GGA-PBEsol predicts that ScHf<sub>3</sub>C<sub>2</sub>S<sub>2</sub> [P3m1, #156] has an electronic density of states near the Fermi level (within about 0.2 eV) of 0.323 states/eV per atom. HSE gives Ta2RhTe6 [C2/m] (remark: doubtful: it includes the strain energy of another functional's geometry) a formation energy from the elements of -0.4 eV/atom. GGA-PBEsol predicts that Sr4N2BrI [R-3m] has a calculated electronic band gap of 1.8 eV. OFR2 gives BaCoSn<sub>3</sub> [I4mm, #107] (+3.6% shear strain between [110] and [001]) an electronic density of states near the Fermi level (within about 0.2 eV) of 0.532 states/eV per atom. LAK predicts that ZrTiCu [P4/nmm, #129] has an electronic density of states near the Fermi level (within about 0.2 eV) of 0.530 states/eV per atom. HSE gives terbium gallium garnet (Tb<sub>3</sub>Ga<sub>5</sub>O<sub>12</sub>) a magnetic moment per atom of 0.9 μ_B/atom. PET-OMAD-S (machine-learned potential) gives CdHg<sub>3</sub>S<sub>4</sub> [Pc, #7] an average volume per atom of 25 Å³/atom. PBEsol+DMFT gives NiAuPd<sub>3</sub>In [P-6m2, #187] a largest long-lived d-shell local moment in the paramagnetic state of 0.358 μ_B, a max. d-shell μ<sub>inst</sub> of 1.008 μ_B and a quasiparticle mass enhancement of 1.629. HSE gives PrSCl [P4/nmm, #129] (+3.6% shear strain between [110] and [001]) a maximum spin magnetic moment on a single atom of 1.906 μ_B. GGA-PBEsol gives Pd5AuAgIn5 [Cm] (-0.5% biaxial strain in the (100) plane) an electronic density of states near the Fermi level (within about 0.4 eV) of 0.378 states/eV per atom, an E<sub>strain</sub> of 0.698 meV/atom and a mean biaxial stress (tension positive) of -0.992 GPa. MACE-MPA-0 (machine-learned potential) gives B1 terbium monotelluride (-2% biaxial strain in the (110) plane) an E<sub>strain</sub> of 7.125 meV/atom and a mean biaxial stress (tension positive) of -2.017 GPa. MACE-MPA-0 (machine-learned potential) predicts that SnGe2O4 [Pmc21] has a bulk modulus K of 63 GPa.